BaSrCuO3 (C2/m, No. 12), at T = 600 K / r2SCAN meta-GGA / cubic anharmonicity of the forces at classical thermal amplitudes as a percentage of the harmonic term 25 / four-phonon share of heat-carrying phonon scattering in per cent 9 / percentage contribution of tunneling to thermal conductivity 14
Bi4Ir2O11 (P-1, No. 2) / r2SCAN meta-GGA / one-dimensional rms displacement of Bi atoms at 298 K 0.080 angstrom / one-dimensional rms displacement of Ir atoms at 298 K 0.058 angstrom / one-dimensional rms displacement of O atoms at 298 K 0.091 angstrom
MnAl2Te4 (I-42m) / r2SCAN+rVV10 / gravimetric heat capacity (T = 300 K) 0.265 J g⁻¹ K⁻¹
CaV4O10 (Pmm2, No. 25) / r2SCAN+U and HSE06 / elastic modulus c11 200 GPa / elastic modulus c12 96.4 GPa / elastic modulus c13 31.4 GPa / elastic modulus c22 172 GPa / elastic modulus c23 26.5 GPa / elastic modulus c33 42.9 GPa